DFT results

crystal  space group  system  theory  remark  total spin moment m$_s$ of the cell [μB]  largest atomic spin magnetic moment [μB]
orthorhombic CdZn$_3$S$_2$Se$_2$  Amm2  arsenic-for-sulfur substitution (As$_{\mathrm{S}}$) (next to 2 Cd and 2 Zn), 25% As substitution  TASK  doubtful: the moment doesn't fit the electron count, so bands are partly filled on this k-mesh  0.841  0.207